Computed values

DD-r2SCANH run on Li5NCl2 (R-3m) finished: computed band gap = 4.36 eV
DFT-r2SCAN run on SnTe (tin telluride) (Pm-3m) finished: width of the hyperbolic range of photon energy = 0.00 eV, chroma C* = 11, lightness L* = 80, redness a* = -2, yellowness b* = -11, least plasma energy over polarisations = 6.38 eV
r2SCAN+rVV10, for the best-conducting or the mean polarisation run on K3F2 (P-3m1) finished: energy of the lowest plasmon for the best-conducting or the mean polarisation = 2.21 eV
DFT-r2SCAN run on PtGeO4 (I41md) finished: magnetic moment = 0.00 μB/atom
DFT-r2SCAN run on Li2RhIn (F-43m) finished: volume = 15.4 Å³/atom
DFT-r2SCAN run on KZn4AsTe3 (P63mc) finished: magnetic moment = 0.00 μB/atom
DFT-HSE06 run on Cs2MnSnCl6 (P4/mbm) finished: computed band gap = 2.52 eV
DFT-r2SCAN run on AgInSiTe4 (I-4) finished: magnetic moment = 0.00 μB/atom